Computed values

ZrIrIn₅ (P4/mmm, no. 123) by r²SCAN => phonon-induced electrical resistivity parallel to the basal plane at 300 K 23.77 uOhm cm, c-axis resistivity due to electron-phonon scattering at 300 K 46.34 uOhm cm, electron-phonon mass enhancement parameter λ 0.614, electron mean free path λ (300 K) 5.888 nm
TiTa₅C₆ (P3̄m1, no. 164) by r²SCAN => phonon-induced electrical resistivity parallel to the basal plane at 300 K 21.45 uOhm cm, c-axis resistivity due to electron-phonon scattering at 300 K 21.50 uOhm cm, electron-phonon mass enhancement parameter λ 0.810, electron mean free path λ (300 K) 4.032 nm
Ca₃Al₄Cd₂ (P6̄2m, no. 189) by r²SCAN => phonon-induced electrical resistivity parallel to the basal plane at 300 K 39.12 uOhm cm, c-axis resistivity due to electron-phonon scattering at 300 K 18.92 uOhm cm, electron-phonon mass enhancement parameter λ 0.338, electron mean free path λ (300 K) 7.952 nm
Hf₄InGeN₂ (P6̄m2, no. 187), at the lattice parameters of Hf₄InSnN₂ by r²SCAN => phonon-induced electrical resistivity parallel to the basal plane at 300 K 30.36 uOhm cm, c-axis resistivity due to electron-phonon scattering at 300 K 60.40 uOhm cm, electron-phonon mass enhancement parameter λ 0.553, electron mean free path λ (300 K) 4.603 nm
Ru₃Cu₂Al₅ (P4/mmm, no. 123) by r²SCAN => phonon-induced electrical resistivity parallel to the basal plane at 300 K 9.663 uOhm cm, c-axis resistivity due to electron-phonon scattering at 300 K 23.79 uOhm cm, electron-phonon mass enhancement parameter λ 0.322, electron mean free path λ (300 K) 10.03 nm
NbPd₅Zn (P4/mmm, no. 123) by r²SCAN => phonon-induced electrical resistivity parallel to the basal plane at 300 K 6.361 uOhm cm, c-axis resistivity due to electron-phonon scattering at 300 K 14.34 uOhm cm, electron-phonon mass enhancement parameter λ 0.095, electron mean free path λ (300 K) 32.41 nm
SrAg₂Si₂ (I4/mmm, no. 139) by GGA-PBEsol => phonon-induced electrical resistivity parallel to the basal plane at 300 K 11.15 uOhm cm, c-axis resistivity due to electron-phonon scattering at 300 K 7.309 uOhm cm, electron-phonon mass enhancement parameter λ 0.235, electron mean free path λ (300 K) 16.25 nm
MoIrZn (P4mm, no. 99) by r²SCAN => phonon-induced electrical resistivity parallel to the basal plane at 300 K 14.34 uOhm cm, c-axis resistivity due to electron-phonon scattering at 300 K 32.21 uOhm cm, electron-phonon mass enhancement parameter λ 0.499, electron mean free path λ (300 K) 9.724 nm